Calculated properties

crystal; space group; case; functional; remark; result
bare Ru(0001); -; "reaction [C5H6O2]H* + RuCpEt(CO)2 → [C5H6O2]Ru(C5H5)(CO)2* + C2H6 (RuCpEt(CO)2 = dicarbonyl(cyclopentadienyl)(ethyl)ruthenium) at a full inhibitor layer of acetylacetone (enol) (bound by Hacac → C5H7O2* + ½ H2; 2.5 per nm²), 1.57 nm² cell, gas at 10 Pa"; transition-state theory on optB88-vdW//r²SCAN+rVV10; "not checked against measurements; an upper limit; with estimated vibrations"; log10(k/s⁻¹) from the adsorbed state at 250 °C -8.0
non-crystalline InGaZnO4 formed by cooling at 270 kelvin per picosecond; -; "Ga atom (bonded to 4 O; 2.54 Å from the defect) at an O vacancy holding one H (charge +1; as H on metal; the missing O was bonded to 1 In and 3 Zn; nearest metals Zn at 1.9 Å, Zn at 2.3 Å, In at 2.6 Å, Zn at 2.9 Å and Ga at 3.2 Å)"; LAK on r²SCAN geometries; "such values missed their lab check; a learned potential made the glass; includes a lasting rearrangement of the glass; the sign means little, as η is near 1"; ⁷¹Ga quadrupole coupling constant (C_Q) -18.0 MHz
BeO; P6_3mc, hexagonal; prismatic stacking fault (PSF) on the (11-20) plane, R = 1/2[1-101], 30 Å between successive fault planes; TASK on r²SCAN geometries; not checked against measurements; "calculated band gap reduction 0.248 eV; valence band maximum relative to that of the perfect crystal 0.048 eV; CBM shift relative to the perfect crystal -0.200 eV"
SiOCH model surface of methylated a-SiO2 (2.8 Si-CH3/nm², 1.4 OH/nm²); -; "reaction O-[C3H9Si]* + Ta(NMe2)5 → O-Ta(NMe2)4* + [C3H9Si]NMe2 (Ta(NMe2)5 = pentakis(dimethylamido)tantalum) at a full inhibitor layer of (dimethylamino)trimethylsilane (bound by SiMe3(NMe2) + H* → SiC3H9* + C2H7N; 0.7 per nm²), lateral cell area: 1.45 nm²"; rev-vdW-DF2//r²SCAN+rVV10; "not checked against measurements; one patch of a glass that a learned potential made; the separated products may be too high; the slab may have a lower form"; reaction energy including product desorption, relative to the separated reactants -0.40 eV
an O vacancy with added 2 H near the interface of amorphous HfO2 on amorphous InGaZn4O7; -; 6.7 Å into the amorphous InGaZn4O7 from interface 1; r2SCAN meta-GGA; "one site in one model; a lower structure may be missing; the passivant doesn't stay bonded at the defect; includes a wider rearrangement of the stack; not checked against measurements"; "energy released on binding 2 free H atoms, for EF = E_VBM of amorphous InGaZn4O7 7.63 eV; −ΔE for the capture of 2 free H atoms, EF at midgap of a-InGaZn4O7 6.31 eV; energy required to remove 2 H as free atoms, with EF at the CBM of amorphous InGaZn4O7 4.99 eV"
amorphous indium zinc oxide with an atomic In:Zn ratio of 1:1; -; "In atom (with a share of the trapped electrons; neighbours O at 2.13, 2.18, 2.21, 2.22 and 2.62 Å; nearest metal In at 2.93 Å; 2.56 Å from the defect) at interstitial H (charge -1; as a hydroxyl; nearest metals Zn at 2.5 Å, In at 2.6 Å, In at 2.7 Å, Zn at 2.8 Å and In at 2.8 Å)"; HSE06 ΔSCF on r²SCAN geometries; "not checked against measurements; a learned potential made the glass; it may ionize in a larger cell; metals trap two of the electrons, and in HSE06 such forms are almost never as stable as charge +1; includes a lasting rearrangement of the glass; without the cell's charged background, about 0.2 eV higher per unit of positive charge"; In 3d BE shift vs. mean In BE of the defect-free film -0.41 eV
clean (100)-oriented TiN surface; -; "surface Ti atom (bonded to 5 N, and to N of the adsorbate; 0.2 Å above the adsorbate-free surface's top heavy atom) beside intact adsorbed NH2, coverage 0.86 × 10¹⁴ cm⁻²"; r²SCAN ΔSCF on r²SCAN+rVV10 geometries; "its lab check passed, but had no case like this; its calibration, in a metal, may not carry over"; BE(Ti 2p3/2) relative to the Fermi edge with single-line experimental calibration 455.38 eV
freestanding (011)-oriented HfO2 thin film 12 cation layers thick, cut from the ferroelectric orthorhombic Pca2_1 phase; -; polar along c, each face carrying 3 H2O per 37 Å² cell, with 1 H⁺ fewer on the positive face and 1 more on the negative face; r²SCAN+rVV10; not checked against measurements; "effective coordination number (ECoN) of cation layer 1 from the positive polar face 6.4; effective coordination number (ECoN) of cation layer 2 from the positive polar face 6.9; effective coordination number (ECoN) of cation layer 3 from the positive polar face 6.8; effective coordination number (ECoN) of cation layer 4 from the positive polar face 6.8; effective coordination number (ECoN) of cation layer 5 from the positive polar face 6.8; effective coordination number (ECoN) of cation layer 6 from the positive polar face 6.8"
Si3N4; -; Si primary knock-on atom (PKA), β-Si3N4 structure, PKA coordinated by 4 N, 182-atom supercell, 0 K, recoil away from a bonded neighbor ~3° off that bond axis, 68° from the direction to a bonded atom, 87° from the c axis, impact parameter 1.4 Å with the N atom 4.8 Å ahead; r²SCAN molecular dynamics; not checked against measurements; "stored defect energy after relaxation (39.1 eV PKA) 17.71 eV; stored defect energy after relaxation (42.8 eV PKA) 17.71 eV"
cubic ZnTe; -; substitutional Si on the Te site (Si_Te); DD-RSH-CAM; a further charge may be stable; "highest thermodynamically stable charge state 0.00 e; lowest thermodynamically stable charge state -2 e"
α-Al2O3; -; substitutional Co on the Al site (Co_Al), neutral defects, 1 × 10²⁰ cm⁻³, directionally averaged; r²SCAN + T-matrix and Boltzmann transport; this method missed its lab check; "suppression of the phonon thermal conductivity at 300 K 7.0 %; defect contribution to the thermal resistivity at 300 K 1.9 m K/kW"
gas-phase reaction GeCl3(NEt2) → GeHCl3 + EtN=CHMe; -; -; PBE0-D3(BJ); not checked against measurements; "one-step enthalpy of the transition state relative to the reactants at 298 K 262.0 kJ/mol; STS − S_reactants at 298 K and 1 bar, single step -6 J/(mol K)"
Al2O3 on In0.5Ga0.5As(001) with cation termination; -; "O atom (bonded to 3 Al at 1.76 to 1.95 Å; 5.8 Å into the amorphous Al2O3 from the interface) in a stack"; r²SCAN ΔSCF on HSE06 geometries; "atoms' shifts narrowly missed their lab check; one small model of the interface; the alloy is an ordered stand-in"; O 1s chemical shift from the average binding energy in the bulk-like region of the amorphous Al2O3 -0.07 eV
Mo(110) at a terrace loading of 3.6 Cl/nm²; -; etch step *MoOCl + *Cl → MoOCl2(g) (the Mo is an adatom, and takes Cl from the terrace), lateral cell area of 1.12 nm²; RPBE//r²SCAN+rVV10; "not checked against measurements; the open-shell product is less sure"; "reaction energy to the separated products 3.50 eV; desorption energy of the gaseous product from its lowest adsorbed form found 3.17 eV"
B-Nb2O5; -; interstitial Na (Na_i), growth conditions chosen to minimise the dopant's formation energy, Na chemical potential -2.23 eV referenced to the element; r²SCAN with HSE06 band edges; "a lower state may be missing; not checked against measurements"; "charge-state +1 formation energy (EF at the VB maximum) -2.17 eV; charge-state 0 formation energy (EF at the VB maximum) 1.68 eV; formation energy with the Fermi level at midgap -0.13 eV"
gaseous SiHCl2I⁺; -; doublet, cation of: dichloroiodosilane; ωB97X-D3(BJ); -; "least positive Hirshfeld spin population of any chlorine atom 0.00; maximum Hirshfeld spin population on a single Cl atom 0.08; unpaired spin population on iodine from Hirshfeld analysis 0.91"